DFT results

Task: estimate the LAK on r2SCAN geometries result for a metal with a share of the trapped electrons at an O vacancy holding one H (charge -1; with two electrons trapped on metals) in amorphous oxide with a metal composition of In:Ga:Zn = 2:1:3 (remark: such values missed their lab check, which had only other elements; a learned potential made the glass; some sites may ionize in a larger cell; some sites include a lasting rearrangement of the glass; most sites are probably less stable than at charge +1).
Answer: size of the quadrupole coupling C_Q of ¹¹⁵In (mean over 8 sites where that is In) 355 MHz, size of the quadrupole coupling C_Q of ¹¹⁵In (lowest of 8 sites where that is In) 223 MHz, size of the quadrupole coupling C_Q of ¹¹⁵In (highest of 8 sites where that is In) 571 MHz and scatter (1σ) of the size of the quadrupole coupling C_Q of ¹¹⁵In (over 8 sites where that is In) 122 MHz

Task: estimate the ωB97M-V//ωB97X-D3(BJ) result for the reactant complex of the gas-phase protolysis Si(CH3)3(N(CH3)2) + HCOOH → Si(CH3)3(OCHO) + HN(CH3)2 (singlet) (remark: not checked against measurements).
Answer: enthalpy at 298 K relative to the separated reactants -48.2 kJ/mol